cubic boron monoarsenide, C incorporated on the As sublattice, charge state -1, free-carrier scattering neglected, defect concentration 1 × 10²⁰ cm⁻³ by PBEsol (partly with r²SCAN force constants) + T-matrix and Boltzmann transport (remark: the same calculation in r2SCAN missed its lab check on dopants that give free carriers; from a small supercell, whose images affect the defect strongly) → mean phonon-defect scattering rate (1.5 THz) 0.16 ns⁻¹, mean phonon-defect scattering rate (2 THz) 0.48 ns⁻¹, mean phonon-defect scattering rate (3 THz) 2.3 ns⁻¹, mean phonon-defect scattering rate (4 THz) 11 ns⁻¹, mean phonon-defect scattering rate (6 THz) 59 ns⁻¹, mean phonon-defect scattering rate (8 THz) 59 ns⁻¹
α-aluminium oxide (R3̄c, no. 167), Mg incorporated on the Al sublattice, charge state -1, free-carrier scattering neglected, defect concentration 1 × 10²⁰ cm⁻³ by r²SCAN + T-matrix and Boltzmann transport (remark: this method missed its lab check on dopants that give free carriers; the defect's scattering is probably a little low) → mean phonon-defect scattering rate (2 THz) 0.039 ns⁻¹, mean phonon-defect scattering rate (3 THz) 0.20 ns⁻¹, mean phonon-defect scattering rate (4 THz) 0.69 ns⁻¹, mean phonon-defect scattering rate (6 THz) 5.3 ns⁻¹, mean phonon-defect scattering rate (8 THz) 21 ns⁻¹, mean phonon-defect scattering rate (12 THz) 59 ns⁻¹
IGZO (R3m, no. 160), Be incorporated on the In sublattice, ordered supercell, defect charge -1, Be displaced from the lattice site after relaxation, defect density 1e20 cm^-3, excluding scattering by free carriers by r²SCAN + T-matrix and Boltzmann transport (remark: this method missed its lab check on dopants that give free carriers; the defect's scattering is probably a little low; the real, disordered material conducts heat much less well) → mean phonon-defect scattering rate (0.5 THz) 0.030 ns⁻¹, mean phonon-defect scattering rate (1 THz) 0.45 ns⁻¹, mean phonon-defect scattering rate (1.5 THz) 2.2 ns⁻¹, mean phonon-defect scattering rate (2 THz) 6.4 ns⁻¹, mean phonon-defect scattering rate (3 THz) 53 ns⁻¹, mean phonon-defect scattering rate (4 THz) 96 ns⁻¹
BN (F-43m), Na on B's site, charge +1, 3 unpaired electrons, no free-carrier scattering, 1e20 defects/cm³ by r²SCAN + T-matrix and Boltzmann transport (remark: this method missed its lab check on dopants that give free carriers; the defect's scattering is probably a little low; leaves out scattering by the defect's spin or reorientation) → mean phonon-defect scattering rate (3 THz) 2.4 ns⁻¹, mean phonon-defect scattering rate (4 THz) 18 ns⁻¹, mean phonon-defect scattering rate (6 THz) 470 ns⁻¹, mean phonon-defect scattering rate (8 THz) 55 ns⁻¹, mean phonon-defect scattering rate (12 THz) 77 ns⁻¹, mean phonon-defect scattering rate (16 THz) 130 ns⁻¹
zinc-blende AlAs (F-43m), Cl on As's site, charge +2, no free-carrier scattering, 1e20 defects/cm³ by PBEsol (partly with r²SCAN force constants) + T-matrix and Boltzmann transport (remark: the same calculation in r2SCAN missed its lab check on dopants that give free carriers; the defect's scattering is probably a little low; rough, as an atom is too loosely held to be harmonic) → mean phonon-defect scattering rate (0.5 THz) 550 ns⁻¹, mean phonon-defect scattering rate (1 THz) 120 ns⁻¹, mean phonon-defect scattering rate (1.5 THz) 24 ns⁻¹, mean phonon-defect scattering rate (2 THz) 28 ns⁻¹, mean phonon-defect scattering rate (3 THz) 71 ns⁻¹, mean phonon-defect scattering rate (4 THz) 87 ns⁻¹
zinc-blende gallium(III) arsenide, Fe incorporated on the Ga sublattice, neutral defect with 5 unpaired electrons, concentration 1 × 10²⁰ cm⁻³ by r²SCAN + T-matrix and Boltzmann transport (remark: this method missed its lab check; leaves out scattering by the defect's spin or reorientation; the change in the bonds probably reaches beyond the atoms calculated) → mean phonon-defect scattering rate (0.5 THz) 0.015 ns⁻¹, mean phonon-defect scattering rate (1 THz) 0.28 ns⁻¹, mean phonon-defect scattering rate (1.5 THz) 1.8 ns⁻¹, mean phonon-defect scattering rate (2 THz) 8.3 ns⁻¹, mean phonon-defect scattering rate (3 THz) 16 ns⁻¹, mean phonon-defect scattering rate (4 THz) 2.8 ns⁻¹
carbon (Fd3̄m, no. 227), substitutional Na, defect charge +1, spin moment 2 μB, concentration 1·10²⁰ cm⁻³, neglecting scattering by free electrons and holes by HSE06 (partly with r²SCAN force constants) + T-matrix and Boltzmann transport (remark: the same calculation in r2SCAN missed its lab check on dopants that give free carriers; leaves out scattering by the defect's spin or reorientation; rough, as its spin state depends on the k-points) → mean phonon-defect scattering rate (4 THz) 3.3 ns⁻¹, mean phonon-defect scattering rate (6 THz) 700 ns⁻¹, mean phonon-defect scattering rate (8 THz) 49 ns⁻¹, mean phonon-defect scattering rate (12 THz) 58 ns⁻¹, mean phonon-defect scattering rate (16 THz) 140 ns⁻¹, mean phonon-defect scattering rate (24 THz) 130 ns⁻¹
wurtzite aluminium nitride, C incorporated on the N sublattice, charge state -1, free-carrier scattering neglected, defect concentration 1 × 10²⁰ cm⁻³ by HSE06 (partly with r²SCAN force constants) + T-matrix and Boltzmann transport (remark: the same calculation in r2SCAN missed its lab check on dopants that give free carriers; the defect's scattering is probably a little low; the change in the bonds probably reaches beyond the atoms calculated) → mean phonon-defect scattering rate (2 THz) 0.046 ns⁻¹, mean phonon-defect scattering rate (3 THz) 0.28 ns⁻¹, mean phonon-defect scattering rate (4 THz) 1.0 ns⁻¹, mean phonon-defect scattering rate (6 THz) 9.2 ns⁻¹, mean phonon-defect scattering rate (8 THz) 26 ns⁻¹, mean phonon-defect scattering rate (12 THz) 11 ns⁻¹
wurtzite BeO (P63mc), Mg on Be's site, neutral, 1e20 defects/cm³ by r²SCAN + T-matrix and Boltzmann transport (remark: this method missed its lab check) → mean phonon-defect scattering rate (3 THz) 1.0 ns⁻¹, mean phonon-defect scattering rate (4 THz) 4.9 ns⁻¹, mean phonon-defect scattering rate (6 THz) 110 ns⁻¹, mean phonon-defect scattering rate (8 THz) 190 ns⁻¹, mean phonon-defect scattering rate (12 THz) 73 ns⁻¹, mean phonon-defect scattering rate (16 THz) 58 ns⁻¹
3C-carborundum, N incorporated on the C sublattice, charge state +1, free-carrier scattering neglected, defect concentration 1 × 10²⁰ cm⁻³ by HSE06 (partly with r²SCAN force constants) + T-matrix and Boltzmann transport (remark: the same calculation in r2SCAN missed its lab check on dopants that give free carriers; the defect's scattering is probably a little low; the change in the bonds probably reaches beyond the atoms calculated) → mean phonon-defect scattering rate (2 THz) 0.0013 ns⁻¹, mean phonon-defect scattering rate (3 THz) 0.0075 ns⁻¹, mean phonon-defect scattering rate (4 THz) 0.029 ns⁻¹, mean phonon-defect scattering rate (6 THz) 0.24 ns⁻¹, mean phonon-defect scattering rate (8 THz) 1.4 ns⁻¹, mean phonon-defect scattering rate (12 THz) 9.8 ns⁻¹
zinc-blende BP (F-43m), F on P's site, charge +1, 1 unpaired electron, F relaxed off the site, no free-carrier scattering, 1e20 defects/cm³ by HSE06 (partly with r²SCAN force constants) + T-matrix and Boltzmann transport (remark: the same calculation in r2SCAN missed its lab check on dopants that give free carriers; leaves out scattering by the defect's spin or reorientation; from a small supercell, whose images affect the defect strongly) → mean phonon-defect scattering rate (1.5 THz) 0.38 ns⁻¹, mean phonon-defect scattering rate (2 THz) 1.4 ns⁻¹, mean phonon-defect scattering rate (3 THz) 12 ns⁻¹, mean phonon-defect scattering rate (4 THz) 320 ns⁻¹, mean phonon-defect scattering rate (6 THz) 110 ns⁻¹, mean phonon-defect scattering rate (8 THz) 150 ns⁻¹
α-gallium(III) nitride, Y incorporated on the Ga sublattice, charge state 0, 1×10²⁰ defects per cm³ by r²SCAN + T-matrix and Boltzmann transport (remark: this method missed its lab check) → mean phonon-defect scattering rate (1 THz) 0.19 ns⁻¹, mean phonon-defect scattering rate (1.5 THz) 1.1 ns⁻¹, mean phonon-defect scattering rate (2 THz) 4.8 ns⁻¹, mean phonon-defect scattering rate (3 THz) 92 ns⁻¹, mean phonon-defect scattering rate (4 THz) 85 ns⁻¹, mean phonon-defect scattering rate (6 THz) 27 ns⁻¹
zinc-blende GaP (F-43m), Si on P's site, charge -1, no free-carrier scattering, 1e20 defects/cm³ by PBEsol (partly with r²SCAN force constants) + T-matrix and Boltzmann transport (remark: the same calculation in r2SCAN missed its lab check on dopants that give free carriers; the defect's scattering is probably a little low) → mean phonon-defect scattering rate (0.5 THz) 0.0014 ns⁻¹, mean phonon-defect scattering rate (1 THz) 0.026 ns⁻¹, mean phonon-defect scattering rate (1.5 THz) 0.19 ns⁻¹, mean phonon-defect scattering rate (2 THz) 1.6 ns⁻¹, mean phonon-defect scattering rate (3 THz) 23 ns⁻¹
zinc-blende InP (F-43m), Bi on P's site, neutral, 1e20 defects/cm³ by PBEsol (partly with r²SCAN force constants) + T-matrix and Boltzmann transport (remark: the same calculation in r2SCAN missed its lab check) → mean phonon-defect scattering rate (0.5 THz) 0.22 ns⁻¹, mean phonon-defect scattering rate (1 THz) 58 ns⁻¹, mean phonon-defect scattering rate (1.5 THz) 39 ns⁻¹, mean phonon-defect scattering rate (2 THz) 43 ns⁻¹, mean phonon-defect scattering rate (3 THz) 5.2 ns⁻¹
wurtzite zinc(II) oxide (P6₃mc, no. 186), Fe incorporated on the Zn sublattice, defect charge +1, spin moment 5 μB, concentration 1·10²⁰ cm⁻³, neglecting scattering by free electrons and holes by HSE06 (partly with r²SCAN force constants) + T-matrix and Boltzmann transport (remark: the same calculation in r2SCAN missed its lab check on dopants that give free carriers; the defect's scattering is probably a little low; leaves out scattering by the defect's spin or reorientation) → mean phonon-defect scattering rate (1.5 THz) 0.24 ns⁻¹, mean phonon-defect scattering rate (2 THz) 0.80 ns⁻¹, mean phonon-defect scattering rate (3 THz) 7.0 ns⁻¹, mean phonon-defect scattering rate (4 THz) 16 ns⁻¹
zinc-blende Ge₀.₅Si₀.₅ (F4̄3m, no. 216), Ga incorporated on the Ge sublattice, ordered structure, -1 charge state, defect concentration 1×10²⁰ cm⁻³, electron-phonon scattering neglected by HSE06 (partly with r²SCAN force constants) + T-matrix and Boltzmann transport (remark: the same calculation in r2SCAN missed its lab check on dopants that give free carriers; the real, disordered material conducts heat much less well) → mean phonon-defect scattering rate (0.5 THz) 0.0011 ns⁻¹, mean phonon-defect scattering rate (1 THz) 0.017 ns⁻¹, mean phonon-defect scattering rate (1.5 THz) 0.085 ns⁻¹, mean phonon-defect scattering rate (2 THz) 0.36 ns⁻¹, mean phonon-defect scattering rate (3 THz) 10 ns⁻¹, mean phonon-defect scattering rate (4 THz) 9.4 ns⁻¹